formula, space group, system, method, formation energy per atom [eV atom⁻¹]
Ca2Pd2O5, Pmc21, no spin, DFT-r2SCAN, -1.76
Cu2FeGaTe4, "P-4m2, no. 115", -, r²SCAN+rVV10, -0.18
SnIr2O7, "P4_2/mmc, no. 131", -, r²SCAN+rVV10, -0.91
Cu2MnCl4, "I-42m, no. 121", -, DFT-HSE06, -1.05
Ba3Sn3N4, "P-1, no. 2", -, DFT-r2SCAN, -0.57
Cs2SbH, "P4/nmm, no. 129", -, r²SCAN+rVV10, -0.46
FeSiN2, "Pna2_1, no. 33", -, DFT-r2SCAN, -0.73
CuSc2O3(TeO3), "P2_1/c, no. 14", -, r²SCAN+rVV10, -2.41
Ba2LuO5, "P2/c, no. 13", -, DFT-r2SCAN, -2.66
Lu4O5, "C2/m, no. 12", -, DFT-r2SCAN, -3.48
Cu2ZnI4, "I-42m, no. 121", -, DFT-r2SCAN, -0.41
Y2TiSnO6, "P-6m2, no. 187", -, r²SCAN+rVV10, -3.07
Ti2RuO7, "P2_1/c, no. 14", -, r²SCAN+rVV10, -2.34
Cr4Si3, "C2/m, no. 12", -, DFT-r2SCAN, 0.01
Cr3Ru4Zn, Im-3m, -, DFT-r2SCAN, 0.13
GaAl2MoTe6, "P1, no. 1", -, r²SCAN+rVV10, -0.39